First-principles data

Within r2SCAN on r2SCAN+rVV10 geometries, a free-standing (001) slab of monoclinic (P21/c) HfO$_2$ with 6 cation layers (2×1 cell, bare, doped with 2 Al for Hf and 1 O vacancy per 53 Å² cell, dopants in the outermost cation layer) (remark: not checked against measurements) is found to have a solution energy (taking up corundum and giving off monoclinic HfO2) of 0.161 eV per Al and a change on doping in the vacuum-level step (face near the dopants minus far face) of 0.39 eV.